{"compound": "amorphous InGaZnO₄", "system": "O atom (bonded to 3 In and 1 Ga; 2.55 Å from the defect) at interstitial H (charge -1; as H on metal; nearest metals In at 1.9 Å, Zn at 2.1 Å, Ga at 2.1 Å, Zn at 2.3 Å and In at 3.1 Å)", "method": "DFT (r2SCAN)", "remark": "such values missed their lab check; a learned potential made the glass; usually not the lowest form at this charge", "quadrupole coupling C_Q of ¹⁷O [MHz]": 1.66, "field-gradient asymmetry η": 0.84}
{"compound": "amorphous InGaZnO_x (In/Ga/Zn molar ratio 3/1/2)", "system": "O atom (bonded to 3 In and 1 Ga; 3.26 Å from the defect) at interstitial H (charge -1; as a hydroxyl; nearest metals In at 2.6 Å, In at 2.7 Å, In at 3.0 Å, In at 3.0 Å and In at 3.1 Å)", "method": "DFT (r2SCAN)", "remark": "such values missed their lab check; a learned potential made the glass; the structure isn't a minimum in HSE06; it may ionize in a larger cell; metals trap two of the electrons, and in HSE06 such forms are almost never as stable as charge +1; includes a lasting rearrangement of the glass", "quadrupole coupling C_Q of ¹⁷O [MHz]": 3.35, "field-gradient asymmetry η": 0.36}
{"compound": "amorphous InGaZnO_x (In/Ga/Zn molar ratio 3/1/1)", "system": "O atom (bonded to 3 In and 1 Zn; 1.73 Å from the defect) at interstitial H (charge -1; as a hydroxyl; nearest metals In at 2.5 Å, In at 2.6 Å, In at 2.7 Å, Zn at 2.8 Å and In at 2.8 Å)", "method": "LAK on r2SCAN geometries", "remark": "such values missed their lab check; a learned potential made the glass; metals trap two of the electrons, and in HSE06 such forms are almost never as stable as charge +1; includes a lasting rearrangement of the glass", "quadrupole coupling C_Q of ¹⁷O [MHz]": -3.39}
{"compound": "non-crystalline In-Zn oxide of metal composition In:Zn = 1:3", "system": "O atom (bonded to 1 In and 2 Zn; 3.35 Å from the defect) at an O vacancy (charge 0; the missing O was bonded to 1 In and 3 Zn; nearest metals Zn at 1.7 Å, In at 1.9 Å, Zn at 1.9 Å, Zn at 2.2 Å and Zn at 3.0 Å)", "method": "LAK on r2SCAN geometries", "remark": "such values missed their lab check; a learned potential made the glass; it may ionize in a larger cell", "quadrupole coupling C_Q of ¹⁷O [MHz]": 4.74}